Calculated properties

Crystal	Case	Method	Remark	Result
Hf diffusion along the coincidence interface of Rh(111) with Al-terminated α-Al$_2$O$_3$(0001)	3:1 coincidence cell, rotation angle 30°, Al$_2$O$_3$ strained by -2.2% and -2.2%	PBEsol	the same calculation in r2SCAN missed its lab check; an idealized interface; the cell's two interfaces act on each other across the thin layer	activation energy for migration of the Hf–vacancy pair on Rh sites along [$\bar{1}$01] 2.02 eV; activation energy for migration of the Hf–vacancy pair on Rh sites along [1$\bar{2}$1] 2.02 eV
GB diffusion of Hf in the Σ5 (210)[001] symmetric tilt GB of fcc Rh	-	RPBE	the same calculation in r2SCAN missed its lab check; may depend on the cell's width	activation energy for migration of the Hf–vacancy pair on Rh sites along [001] 1.79 eV; Hf interstitial(cy) migration barrier along [1$\bar{2}$0] 2.01 eV